gaseous MoH(CO)5, name: pentacarbonylhydridomolybdenum; ωB97X-D3(BJ); ∠(C–Mo–H)_max: 147 degrees